DFT results

At the r2SCAN meta-GGA level, Si substituting for C (next to 6 V) in Ta2Nb2V3C7 (R-3m) (14.3% Si) shows a lattice parameter a of 3.081 Å, a cell length c of 56.76 Å, a mean distance between the dopant and its 6 nearest neighbours of 2.703 Å and a relative variation of the volume per atom of 8.364 %.
According to MACE-MPA-0 (machine-learned potential), the (001) surface of Sc2GaSn3 (I41/amd) (7.5 Å film) has a γ_surf of 0.9 J/m^2.
At the GGA-PBEsol level, RhPdBi₄ (#123) shows a V/N of 25 Å³/atom.
At the vdW-DF-cx level, a S-for-O substitution in BaRhSbO₆ (#149) (S doping level: 16.7%) shows a total magnetic moment per cell of 2 μB and a largest local spin magnetic moment μ_spin of 0.905 μB.